Computed values

When the SiSn (112̄0) surface (P3m1, no. 156) (H-terminated 8.5 Å slab) is calculated with DFT (PBEsol), the distance between the film's outermost nuclei other than H is 6.322 Å and the shortest distance between two atoms other than H is 2.335 Å. When AgCrSeTe (R3m) is calculated with DFT (PBEsol), the formation energy is 0.06 eV/atom. We ran MACE-MPA-0+D3(BJ) (machine-learned potential) on the (0 0 1) face of argutite (GeO₂) (4.3 Å thick film) and found that its surface energy is 2.30 J/m2. When the (010) surface of PdNiSi2 (Pmn21) (10.7 Å film) is calculated with DFT (PBEsol), the work function is 4.78 eV. When a neutral vacant Al site in AlCu (R3̄m, no. 166) (supercell of 32 atoms, under aluminum-rich conditions) is calculated with PET-MAD-S 1.6 (machine-learned potential), the formation energy is 1.13 eV. When a Ga-for-Si substitution in thortveitite (Sc₂Si₂O₇) (C2/m, no. 12) (1-in-6 replacement) is calculated with DFT (LDA) (remark: doubtful: it includes the strain energy of another functional's geometry), the substitution energy is 5.90 eV. When a 2D sheet of Bi2Te3-type In₂Te₃ (1 ML) is calculated with r2SCAN+D3(BJ) (remark: doubtful: it includes the strain energy of another functional's geometry), the formation energy is -0.30 eV/atom. We ran DFT (LDA) on HfVS₄ (P3̄m1, no. 164) and found that its density of states within about 0.4 eV of the Fermi level is 0.437 states/eV per atom, its spin polarisation near the Fermi level is 61.18 % and its largest spin moment on one atom is 1.051 μB. When the (100) surface of Ga2AlP2Sb (I-4m2) (6.1 Å film) is calculated with DFT (PBEsol) (remark: doubtful: it includes the strain energy of another functional's geometry), the surface energy is 0.79 J/m2. We ran HSE06@PBE on the (1 1 1) face of cubic diamond (C) (H-terminated 18.6 Å slab) and found that its calculated smallest direct gap is 3.257 eV. In experiments on bulk C (diamond, Fd-3m), the smallest direct gap is 7.4 eV (single crystal, 300 K, type IIa, optical). We ran DFT (PBEsol) on a Ga-for-Hg substitution in CdHgTe₂ (P3m1, no. 156) (1-in-9 replacement) and found that its substitution energy is 0.14 eV. We ran DFT (PBEsol) on Y₃Sc₂InP₆ (P3m1, no. 156) and found that its density of states within about 0.4 eV of the Fermi level is 0.174 states/eV per atom.